Crystal; Space group; System; Method; Remark; Result
K2SeCl4; I4/mmm; on the lattice of K2TeCl4; DFT-r2SCAN; -; frequency of the lowest Γ-point optical mode (negative values denote imaginary frequencies) 55.33 cm⁻¹
Al2MnV; F-43m; uniaxial strain ∥ [110]: -2%; DFT-PBEsol; -; frequency of the lowest Γ-point optical mode (negative values denote imaginary frequencies) 207.1 cm⁻¹
CoRuTa; P63/mmc; pressure: 9 GPa; SG4; -; frequency of the lowest Γ-point optical mode (negative values denote imaginary frequencies) 92.87 cm⁻¹
Al5InP4Sb2; P3m1; -; PET-MAD-S 1.6 (machine-learned potential); -; frequency of the lowest Γ-point optical mode (negative values denote imaginary frequencies) 31.49 cm⁻¹
Cu4HgHf; F-43m; -; MACE-MPA-0 (machine-learned potential); -; frequency of the lowest Γ-point optical mode (negative values denote imaginary frequencies) 83.28 cm⁻¹
IrLaAs; I41md; (100)-plane biaxial strain: +2%, cell clamped out of plane; DFT-r2SCAN; -; frequency of the lowest Γ-point optical mode (negative values denote imaginary frequencies) 53.32 cm⁻¹
ordered FrNaTe0.75Se0.25; I4mm; -; HISS; -; frequency of the lowest Γ-point optical mode (negative values denote imaginary frequencies) 28.31 cm⁻¹
RuHfI6; P-31m; (0001) in-plane biaxial strain of -0.75%; DFT (LDA); -; frequency of the lowest Γ-point optical mode (negative values denote imaginary frequencies) -50.95 cm⁻¹
Cr4C5; I4/m; -; MACE-MPA-0 (machine-learned potential); -; frequency of the lowest Γ-point optical mode (negative values denote imaginary frequencies) 53.72 cm⁻¹
Pt5Hf; Cmmm; -; MACE-MPA-0 (machine-learned potential); -; frequency of the lowest Γ-point optical mode (negative values denote imaginary frequencies) 81.53 cm⁻¹
BiHfZn; P4/nmm; -; PET-OMat-S (machine-learned potential); -; frequency of the lowest Γ-point optical mode (negative values denote imaginary frequencies) 55.03 cm⁻¹
ZnNb2Cl6; C2/m; -; rVV10; -; frequency of the lowest Γ-point optical mode (negative values denote imaginary frequencies) 71.48 cm⁻¹
WRu3Co2; P-6m2; -; HISS; doubtful; frequency of the lowest Γ-point optical mode (negative values denote imaginary frequencies) 52.46 cm⁻¹
CuAgSrGe2; I-4m2; -; DFT-PBEsol; -; "frequency of the lowest Γ-point optical mode (negative values denote imaginary frequencies) 53.21 cm⁻¹; phonon resistivity ρ_ph perpendicular to c at T = 300 K 15.35 μΩ·cm; c-axis resistivity due to electron-phonon scattering at 300 K 7.946 μΩ·cm; electron-phonon coupling constant λ 0.331; average distance an electron travels between collisions at 300 K 11.78 nm"
ReCaF6; R-3m; at the lattice parameters of SrReF6; DFT-HSE06; -; frequency of the lowest Γ-point optical mode (negative values denote imaginary frequencies) 84.92 cm⁻¹
CuIrAg; P4/nmm; -; DFT-PBEsol; -; "frequency of the lowest Γ-point optical mode (negative values denote imaginary frequencies) 57.61 cm⁻¹; phonon resistivity ρ_ph perpendicular to c at T = 300 K 12.73 μΩ·cm; c-axis resistivity due to electron-phonon scattering at 300 K 43.89 μΩ·cm; electron-phonon coupling constant λ 0.397; average distance an electron travels between collisions at 300 K 5.639 nm"
NiBa3O4; R-3c; uniaxial strain ∥ [11-20]: +1.2%; DFT-PBEsol; -; frequency of the lowest Γ-point optical mode (negative values denote imaginary frequencies) 58.85 cm⁻¹
Ba2Cd6BiSb; Amm2; -; DFT-r2SCAN; -; frequency of the lowest Γ-point optical mode (negative values denote imaginary frequencies) 30.59 cm⁻¹
CdHg3Te4; Amm2; -; DFT-r2SCAN; -; frequency of the lowest Γ-point optical mode (negative values denote imaginary frequencies) 16.34 cm⁻¹
In4P3Bi; Amm2; at the lattice parameters of In4As3Bi; PET-MAD-S 1.6 (machine-learned potential); -; frequency of the lowest Γ-point optical mode (negative values denote imaginary frequencies) 37.94 cm⁻¹
Heusler SnPd2Hf; Fm-3m; -; DFT-PBEsol; -; frequency of the lowest Γ-point optical mode (negative values denote imaginary frequencies) 91.95 cm⁻¹
Mg2STe; R-3m; -; PET-OMAD-S (machine-learned potential); -; frequency of the lowest Γ-point optical mode (negative values denote imaginary frequencies) 74.73 cm⁻¹
KLa2NbO6; C2/m; +1% biaxial strain in the (001) plane; DFT-PBEsol; -; frequency of the lowest Γ-point optical mode (negative values denote imaginary frequencies) 89.32 cm⁻¹
Sb2S2Te; R-3m; -; PET-OMAD-S+D3(BJ) (machine-learned potential); -; frequency of the lowest Γ-point optical mode (negative values denote imaginary frequencies) 60.56 cm⁻¹
InGeCrF6; P3; -0.75% uniaxial strain along [11-20]; r2SCAN+rVV10; -; frequency of the lowest Γ-point optical mode (negative values denote imaginary frequencies) 54.65 cm⁻¹
CaHgCl2; R-3m; +3.38% shear strain between [0001] and [11-20]; DFT-r2SCAN; -; "frequency of the lowest Γ-point optical mode (negative values denote imaginary frequencies) 14.22 cm⁻¹; average ε_∞ 3.106; directionally averaged long-wavelength refractive index 1.762"
B2 PdMn; -; (110) in-plane biaxial strain of +2%; DFT-PBEsol; not the ground state; frequency of the lowest Γ-point optical mode (negative values denote imaginary frequencies) 182.7 cm⁻¹
MgCdHg2Se4; I-42m; +0.8% uniaxial strain along [100]; PET-OMAD-S+D3(BJ) (machine-learned potential); -; frequency of the lowest Γ-point optical mode (negative values denote imaginary frequencies) 14.30 cm⁻¹
AlB2-type zirconium boride; -; (10-10) in-plane biaxial strain of +0.5%; DFT-PBEsol; -; frequency of the lowest Γ-point optical mode (negative values denote imaginary frequencies) 452.4 cm⁻¹
strontium tin oxide; Imma; +2.25% shear deformation between [010] and [100]; DFT-r2SCAN; -; "frequency of the lowest Γ-point optical mode (negative values denote imaginary frequencies) 58.59 cm⁻¹; average ε_∞ 3.972; directionally averaged long-wavelength refractive index 1.993"
Sc4BSe3; Cmmm; -; MACE-MPA-0 (machine-learned potential); -; frequency of the lowest Γ-point optical mode (negative values denote imaginary frequencies) 97.73 cm⁻¹
GeSi6C; R3m; at 15 GPa; DFT-PBEsol; -; frequency of the lowest Γ-point optical mode (negative values denote imaginary frequencies) 50.45 cm⁻¹